Calculations on a single Mo adatom on Pt(111) under 1.5% of biaxial tension with transition-state theory on r2SCAN+rVV10 with PBEsol's prefactor (remark: not checked against measurements; the slab's magnetism may be an artefact; the prefactor is assumed, and may be tenfold off) yield an exchange rate per path with a surface atom at 25 °C of 0.0063 s⁻¹, an exchange rate per path with a surface atom at 100 °C of 6.3 s⁻¹, an exchange rate per path with a surface atom at 250 °C of 16000 s⁻¹ and an exchange rate per path with a surface atom at 400 °C of 1.3e+06 s⁻¹.
With optB86b-vdW, we obtain for monolayer PtS2 on a polar monolayer of CuGaP2Se6 (√3×√3 on 1×1 cells, rotated by 30°, the polar layer strained to fit, the polar layer's dipole away from PtS2, which lies on its side without the Cu) (remark: not checked against measurements; the polarity is only the starting one, as the polar layer doesn't keep both) a valence band offset (VBO) of PtS2 measured upward from the polar layer's valence band edge of -0.934 eV, a PtS2 VBM with respect to the vacuum level below the polar layer of -5.939 eV, a ΔEC (PtS2 − polar layer) of 0.054 eV and an energy of the PtS2 conduction band bottom minus the vacuum energy under the polar layer of -4.285 eV.
Calculations on the reaction O-SiH2(NHtBu)* + H2O2 → O-SiH(NHtBu)(OH)* + H2O (oxidant's insertion; following O-H* + SiH2(NHtBu)2 → O-SiH2(NHtBu)* + tBuNH2; the grafted Si is bonded to one O of the surface) on OH-terminated α-cristobalite SiO2(101) with 4.9 OH nm⁻² as single silanols (1.63 nm² cell) with transition-state theory on rev-vdW-DF2//r2SCAN+rVV10 (remark: not checked against measurements) yield a log10 of the rate constant (s⁻¹) for reaction from the adsorbed state at 300 °C of 3.7 and a log10 of the rate constant (s⁻¹) for reaction from the adsorbed state at 400 °C of 4.9.
With LDA on r2SCAN+rVV10 geometries, we obtain for the 180° domain wall on (11-20) in wurtzite AgI (the armchair inversion boundary, at +3% biaxial strain across the polar axis) (remark: not checked against measurements; the functionals may have ended in unlike forms of the wall) a domain wall energy of 31 mJ/m².
Calculations on the gas-phase adduct of MoF5 with SiH3N(CH3)2 preceding ligand exchange to Mo(N(CH3)2)F4 and SiH3F (doublet) with r2SCAN-D4//ωB97X-D3(BJ) (remark: not checked against measurements) yield an enthalpy change from the free reactants at 298 K of -123.3 kJ mol⁻¹.
Calculations on cleavage of fluorine from surface-bound Al(CH3)2F, with Al(CH3)2 and F both staying adsorbed, on Ni2Al3(10-11) terminated by aluminum with harmonic transition-state theory on rev-vdW-DF2 (remark: this method missed its lab check on barriers) yield a log10 k_fwd (s⁻¹) at 200 °C of 7.8, a log10 k_fwd (s⁻¹) at 300 °C of 8.8, a log10 k_fwd (s⁻¹) at 400 °C of 9.4, a log10 of the backward rate constant in site⁻¹ s⁻¹ at 300 °C and unit coverages of 10.4 and a reactive sticking coefficient at 300 °C (log10) of 0.0.
Calculations on gaseous Al(OH2) (name: aquaaluminium) with binary-encounter-Bethe (BEB) theory on G0W0 levels//ωB97X-D3(BJ) (remark: not checked against measurements; a structure keeps a stray imaginary mode) yield a total ionization cross section at an incident electron energy of 8 eV of 1.89 Å², a total ionization cross section at an incident electron energy of 10 eV of 3.03 Å², a total ionization cross section at an incident electron energy of 12 eV of 4.16 Å², a total ionization cross section at an incident electron energy of 15 eV of 5.36 Å², a total ionization cross section at an incident electron energy of 20 eV of 6.66 Å² and a total ionization cross section at an incident electron energy of 30 eV of 7.87 Å².
Calculations on an added Al atom in nickel monoaluminide (NiAl) (Pm-3m) (having taken the site of one Ni, which it pushed off) with r2SCAN + dilute-defect thermodynamics (remark: not checked against measurements; a host atom left its site as it relaxed; may not be converged with the cell's size; may depend on the cell's size) yield an effective E_f of the defect in stoichiometric material at low T of 5.87 eV.